compound  space group  system  theory  volume [Å³/atom]
cubic AgBa2Sb  #225  (110) in-plane biaxial strain of -1%  DFT (PBE)  35.9